Simulation summary

We ran r2SCAN+D4 on Cd2ZnSe2Te (space group Imm2, #44) and found that its volume is 28.4 Å³ per atom.